the reaction SiBr2I2* → SiBr2I* + I* on Si/Ti-terminated C54-TiSi2(131) (axes a < b < c); RPBE//rev-vdW-DF2 (remark: it probably has a faster way to split; a reactant or product has no intact minimum; further bonds break past the saddle); ETS relative to the gas-phase reactant -1.01 eV
hafnon (HfO₄Si), complex of a F substitutional on O and a P substitutional on Si, charge -1, spin 1/2, about C1 symmetry, nucleus: F with 2 Hf at 2.06 to 2.21 Å and 1 O at 2.36 Å, part of the defect, 2.65 Å from the atom with the most spin; HSE06 hybrid DFT (remark: this charge is never the stable one; in a test radical the isotropic part was over 25% off the all-electron value); smallest-magnitude principal value of the ¹⁹F hyperfine tensor 166 MHz; middle-magnitude ¹⁹F HFC tensor principal component 167 MHz; ¹⁹F principal hyperfine coupling constant (largest in magnitude) 222 MHz; core-polarization contribution to the isotropic ¹⁹F hyperfine constant -7.51 MHz
MoSi₂ (P6₂22), C40 structure, in shear on (0001) along [-12-10], other stresses relaxed; DFT (PBEsol) (remark: the same calculation in r2SCAN missed its lab check; treated as a metal, though r2SCAN gives it a small gap); τ_ideal (true shear stress, first peak) 24.3 GPa
theta-Al₂O₃, H in an interstitial position, charge -1, Cs symmetry; RPBE at r2SCAN's lattice; average distance between the defect H atom and 2 neighboring Al atoms 1.617 Å
the third transition state in the aqueous cleavage of the Ge-Si bond of Ge(OH)F2-SiH3 (a cluster model of SiGe) by HF2⁻, 3 further explicit waters, etchant at 1 mol/L, associative path; at this point: Ge-Si breaks and H transfer; ωB97M-V/SMD//B3LYP-D4; Ge-Si Wiberg bond order (bond to the leaving group) 0.18; net atomic charge of the germanium centre from intrinsic atomic orbitals 1.82 e; leaving Si atom charge (IAO) -0.01 e
gaseous Te(NHMe)(NEtMe), name: (ethylmethylamido)(methylamido)tellurium; binary-encounter-Bethe (BEB) theory on G0W0 levels//ωB97X-D3(BJ) (remark: not checked against measurements); total electron-impact ionization cross section Q_ion(8 eV) 0.0451 Å²; total electron-impact ionization cross section Q_ion(10 eV) 1.08 Å²; total electron-impact ionization cross section Q_ion(12 eV) 2.39 Å²; total electron-impact ionization cross section Q_ion(15 eV) 4.88 Å²; total electron-impact ionization cross section Q_ion(20 eV) 9.92 Å²; total electron-impact ionization cross section Q_ion(30 eV) 16.9 Å²
O_i in a-In-Ga-Zn-O (In:Ga:Zn = 4:1:1), at a site where it rests at charge 0 as a peroxide ion, with O bonded to Zn at 2.01 Å, In at 2.21 Å, In at 2.65 Å, and O bonded to In at 2.20 Å, In at 2.26 Å; r2SCAN meta-GGA (remark: a learned potential made the glass; not checked against measurements, and a related check on crystals missed; one site in one model; includes a lasting rearrangement of the glass); transition level (2−/0) above Ev 0.98 eV
Ru-site Au in amorphous Ru₅₀Ti₅₀, mean over sites; PBEsol on r2SCAN geometries (remark: the same calculation in r2SCAN missed its lab check; a learned potential made the glass; some hops end in hardly any well; some hops differ from the host atom's; sites were chosen for an easy hop of the host's atom); relative activation energy for vacancy hopping vs Ru (barrier difference less binding) -0.45 eV
hydroxylated α-cristobalite SiO₂(101) (single silanols, 4.9 OH/nm²), reaction O-Pd(acac)* + H2 → O-PdH* + Hacac (co-reactant's ligand exchange; following O-H* + Pd(acac)2 → O-Pd(acac)* + Hacac; the grafted Pd is bonded to one O and one OH of the surface), 1.63 nm² cell; r2SCAN+rVV10 (remark: so low a frequency is only rough); lower bound on the imaginary frequency of the transition state 153 cm^-1
isolated Pb adatom on Rh(110); transition-state theory on PBEsol (remark: the same calculation in r2SCAN+rVV10 missed its lab check on barriers; the prefactor is assumed, and may be tenfold off); rate constant kex(25 °C) per path for exchange with a surface atom 2.3e-06 s⁻¹; rate constant kex(100 °C) per path for exchange with a surface atom 0.0083 s⁻¹; rate constant kex(250 °C) per path for exchange with a surface atom 93 s⁻¹; rate constant kex(400 °C) per path for exchange with a surface atom 16000 s⁻¹
protolytic elimination of CH₄ from SiH(CH₃)₂(NH₂) + NH₃ to form SiH(CH₃)(NH₂)₂ in the gas phase; transition-state theory with Eckart tunneling on PBE0-D3(BJ)//ωB97X-D3(BJ) (remark: the same calculation in ωB97M-V missed its lab check on rates); log₁₀ of the second-order rate constant (cm³ molecule⁻¹ s⁻¹) in the infinite-pressure limit at 100 °C -37.9; log₁₀ of the second-order rate constant (cm³ molecule⁻¹ s⁻¹) in the infinite-pressure limit at 200 °C -32.9; log₁₀ of the second-order rate constant (cm³ molecule⁻¹ s⁻¹) in the infinite-pressure limit at 300 °C -29.6; log₁₀ of the second-order rate constant (cm³ molecule⁻¹ s⁻¹) in the infinite-pressure limit at 400 °C -27.2
amorphous In-Zn mixed oxide with a molar In-to-Zn ratio of 2:1, Zn atom (bonded to 4 O; 3.32 Å from the defect) at an O vacancy holding one H (charge -1; as H on metal; the missing O was bonded to 3 In; nearest metals In at 1.7 Å, In at 1.9 Å, In at 2.2 Å, In at 3.3 Å and In at 3.7 Å); HSE06 on r2SCAN geometries (remark: such values missed their lab check; a learned potential made the glass; it may ionize in a larger cell; metals trap two of the electrons, and in HSE06 such forms are almost never as stable as charge +1); ⁶⁷Zn quadrupolar coupling constant C_Q 20.7 MHz
a-HfO₂ (6.7 F/nm²), F atom (bonded to Mo, and to Hf of the surface; one of 3 alike) of intact adsorbed MoF6, coverage 0.84 per nm²; r2SCAN on r2SCAN+rVV10 geometries (remark: one small patch, and a learned potential made the glass; the surface is metastable, as it has a lower form; a bond of the surface opens); ground-state Bader charge of F -0.69 e; q_Bader(F) with the core hole (hole charge included) -0.01 e; adsorbate Bader electron gain in the core-hole state (overstates charge transfer) 0.21; spread of the F 1s initial-state shifts across like atoms (highest minus lowest) 0.36 eV
Ti (P6₃/mmc), free-standing (0001) slab, 5.1 nm thick,, 22 atomic layers, 300 K, current along [11-20]; PBEsol on rescaled r2SCAN geometries (remark: not checked against measurements; functionals differ widely on its moments); ballistic conductance per unit width for a Fermi level shift of -0.2 eV 40.2 G₀/nm; ballistic conductance per unit width for a Fermi level shift of -0.1 eV 41.8 G₀/nm; ballistic conductance per unit width for a Fermi level shift of +0.1 eV 54.0 G₀/nm; ballistic conductance per unit width for a Fermi level shift of +0.2 eV 70.3 G₀/nm
c-In₂O₃, N substitutional on O, net spin 0 μB at charge +5 and 1 μB at charge +4; HISS (remark: it has rearranged away from the named sites; an unsure charge correction; the same atoms are lower as another defect); configuration coordinate displacement ΔQ for the +5/+4 transition 3.55 amu^½ Å; largest single-atom relaxation between charge states +5 and +4 0.20 Å
gas-phase ion-pair formation e⁻ + AsCl2(OiPr) → AsCl(OiPr)⁺ + Cl⁻ + e⁻; ωB97M-V//ωB97X-D3(BJ) (remark: not checked against measurements); minimum energy thermochemically required for the reaction at 0 K 7.32 eV
clean Ir(111) surface, N atom (in C8H20N2Si; bonded to 2 C and Si, and to Ir of the surface) of reacted SiH2(NEt2)2 (split into C8H20N2Si (on Ir) and 2 × H (on Ir)), coverage 0.63 per nm²; r2SCAN ΔSCF on r2SCAN+rVV10 geometries (remark: its lab check passed, but had no case like this; other products may be lower); N 1s binding energy (referenced to the Fermi level, calibrated to one measured line) 398.77 eV
amorphous Ga-Zn oxide (Ga:Zn = 1:1), O atom (bonded to 2 Ga and 1 Zn; 3.73 Å from the defect) at an O vacancy (charge 0; the missing O was bonded to 2 Ga and 1 Zn; nearest metals Ga at 1.5 Å, Ga at 1.7 Å, Zn at 2.5 Å, Ga at 3.5 Å and Ga at 3.8 Å); LAK on r2SCAN geometries (remark: such values missed their lab check; a learned potential made the glass); oxygen-17 quadrupolar coupling C_Q 6.13 MHz
rhodium–xenon neutral-atom pair in isolation, lowest electronic state found, head-on collision, by centre-of-mass energy; scalar-relativistic CCSD(T) (remark: not checked against measurements); closest-approach distance at 1000 eV 0.721 Å; closest-approach distance at 3000 eV 0.521 Å
ordered Hf₀.₅Zr₀.₅O₂ (Pc), complex of a C substitutional on O and a Ta substitutional on Hf, polar orthorhombic phase, Hf and Zr in alternate (001) planes, charge 0, spin 1/2, on the O site with 2 Hf and 1 Zr at a mean 2.11 Å, about C1 symmetry, nucleus: O with 2 Hf at 2.05 to 2.15 Å and 1 Zr at 2.14 Å, 2.72 Å from the atom with the most spin; r2SCAN on HSE06 geometries (remark: this charge is never the stable one); quadrupolar coupling constant χ of oxygen-17 1.53 MHz; spin-up minus spin-down electron count in the atom's Voronoi cell 0.042 electrons
gas-phase dissociation CrO2(OH)(OtBu)⁻ → CrO2(OtBu) + OH⁻; ωB97M-V//ωB97X-D3(BJ) (remark: not checked against measurements; the double hybrid and the other functionals disagree); D(0 K) 4.42 eV
amorphous In-Ga mixed oxide with a molar In-to-Ga ratio of 1:2, O atom (bonded to 3 Ga; 3.44 Å from the defect) at an O vacancy (charge 0; the missing O was bonded to 1 In and 2 Ga; nearest metals In at 1.7 Å, Ga at 1.8 Å, Ga at 2.8 Å, Ga at 3.1 Å and In at 3.3 Å); r2SCAN meta-GGA (remark: such values missed their lab check; a learned potential made the glass; includes a lasting rearrangement of the glass); oxygen-17 quadrupolar coupling C_Q 6.05 MHz; electric field gradient asymmetry parameter 0.17
amorphous Ga2O3, O atom (bonded to 2 Ga at 1.77 to 1.79 Å), defect-free, quenched sample 7; LAK on r2SCAN geometries (remark: such values missed their lab check; a learned potential made the glass); oxygen-17 quadrupolar coupling C_Q -6.10 MHz
SiO₂/Si₀.₇₅Ge₀.₂₅(110) strained to Si, Si dangling bond (backed by three Si, a centre of the Pb family) near the interface, 0.7 Å into the Si0.75Ge0.25 from interface 2, total charge -1, reaction: Si-H → H in one of that atom's back bonds; r2SCAN + harmonic transition-state theory (remark: one path at one site in one model; a carrier stays in the bands, so the reacting atoms have another charge; only H's modes are counted, with one too many at the saddle; no tunnelling; the same calculation in HSE06 missed its lab check); hydrogen-to-deuterium isotope effect on the forward reaction rate at 125 °C 1.2; hydrogen-to-deuterium isotope effect on the forward reaction rate at 400 °C 1.1
the reaction Al(CH3CH(CH2)CH3)3Cl* → Al(CH3CH(CH2)CH3)3* + Cl* on Al/Cu-terminated η2-CuAl(001) (axes b < c < a); RPBE//rev-vdW-DF2; transition-state energy relative to the adsorbed reactant 0.58 eV
zincite (OZn), complex of an Ag substitutional on Zn and a N substitutional on O, charge +3, spin 1/2, about Cs symmetry, nucleus: Zn with 3 O at 1.89 to 1.90 Å, 2.55 Å from the atom with the most spin; DD-PBE0 on HSE06 geometries (remark: the isotropic part lacks core polarization); isotropic part of the zinc-67 hyperfine coupling -2.17 MHz; ⁶⁷Zn anisotropic hyperfine constant b (A∥ = a + 2b) 0.54 MHz
second transition state in the aqueous cleavage of the Si-Si bond of Si(OH)F-Si on an edge of a ten-atom cage cut from silicon and capped with H, as on a (100) face (a cluster model of silicon) by water (helped by H3PO4), 3 further explicit waters, etchant at 1 mol/L, associative path; at this point: Si-Si breaks; ωB97M-V/SMD//B3LYP-D4; Si-Si Wiberg bond order (bond to the leaving group) 0.09; net atomic charge of the silicon centre from intrinsic atomic orbitals 1.54 e; leaving Si atom charge (IAO) -0.43 e
Mg+Zr co-substituted rocksalt Al₀.₇₅Sc₀.₂₅N (cation-site fractions: 8.33% Mg, 8.33% Zr), stress-free, one quasi-random Al28Sc12Zr4Mg4N48 cell; HSE06 on r2SCAN+rVV10 geometries (remark: the same calculation in r2SCAN+rVV10 missed its lab check); total energy difference with respect to the wurtzite phase 68.5 meV per formula unit
Si-H bond oxidation of an edge SiH-H on an H-terminated ten-silicon cage cluster representing Si(100), by aqueous H₂O₂ with HF, 3 further explicit waters, etchant at 1 mol/L, its parts already together, one-step oxidation; ωB97M-V/SMD//B3LYP-D4 (remark: this method missed its lab check; the change with temperature is unreliable); activation free energy at 80 °C (largest rise from the reactants or any earlier minimum) 148.3 kJ/mol; log10 of the Eyring rate constant per bond (s⁻¹) at 80 °C and 1 M preassociated etchant -9.1
β-phase Si₃N₄ (0001) surface with areal densities of 6.0 NH₂/nm² and 6.0 NH/nm², band of the antisymmetric Si-N stretch of NH2 bonded to two Si (one mode per cell) at the reacting site before the step N-MoF5* + N2H4 → N-MoF4(NHNH2)* + HF (earlier: MoF6 binds at N-H and loses F as HF; one surface proton had also moved), 1.5 nm² cell; DFT (PBEsol) (remark: not checked against measurements; less sure, as it couples to atoms that were held; rough, from few k-points); in-plane infrared intensity Ix + Iy per cell 200 km/mol
monoclinic ZrO2 (P21/c), Al on Zr's site next to Ta on Zr's site, charge 0, atom: Al with 6 O at 1.86 to 2.09 Å, part of the defect; r2SCAN meta-GGA; ground-state Bader charge of Al 2.52 e
CaO (Fm3̄m), in tension along [110], other stresses relaxed; r2SCAN meta-GGA; lowest vibrational frequency of a small supercell strained 15% in tension (rigid translations removed, imaginary shown as negative) 0.55 THz